Computed values

Calculations on a Ga atom (neighbours O at 1.85, 1.89, 1.93, 1.97 and 2.00 Å; nearest metal Ga at 2.91 Å) in In-Ga-O in the amorphous phase (In:Ga at. ratio 1:5) (pristine, quenched model 8) with DFT-r2SCAN (remark: not checked against measurements; a learned potential made the glass) yield an initial-state gallium 1s core-electron binding energy minus its mean value in the film without defects of -0.01 eV.